Li₃Mg₂, thin (110)-oriented layer, thickness ≈ 9 Å, Sc substituted for the outermost Li | PBE | work function 3.31 eV
SrCaPBr, thin (110)-oriented layer, approximately 9 Å thick, indexed in the ordered unit cell, with Zn on the outermost Ca sites | HSE06 (remark: doubtful: this k-mesh is coarse for a metal) | work function 4.32 eV
RuO₂ in P4₂/mnm, #136, (100) facet, slab thickness = 8.9 Å | PBEsol | work function 5.64 eV; vs measured: RuO2 (tetragonal, P42/mnm): work function 5.2 eV
Pd₂SnGe in Pmn2₁, #31, (100) facet, slab thickness = 5.4 Å | PBE | work function 4.30 eV
fluorite-type CoSi2 in Fm-3m, (111) surface, 12.3 Å film | LDA | work function 5.14 eV; vs measured: CoSi2 (Fm-3m): work function 4.55 eV (polycrystal)
PtAuIn₄ in R3̄m, #166, (112̄0) facet, slab thickness = 9.3 Å | PBEsol | work function 4.38 eV
TiSnSe₄ in C2/m, #12, two-dimensional crystal, 1-layer-thick film | LDA | work function 5.93 eV
ZrTi₂C₃ in P3̄m1, #164, (101̄0) facet, slab thickness = 8.2 Å | PBE | work function 4.00 eV
AuZn in P6₃/mmc, #194, (101̄0) facet, slab thickness = 10.2 Å | RPBE | work function 4.00 eV
NiPd in R3̄m, #166, (112̄0) facet, slab thickness = 5.4 Å | PBE | work function 4.70 eV
Mn₃Ir in P6₃/mmc, #194, (101̄0) facet, slab thickness = 4.4 Å | PBEsol (remark: doubtful) | work function 5.08 eV
LaRhSi₃ in I4mm, #107, (100) facet, slab thickness = 6.4 Å | PBEsol | work function 3.78 eV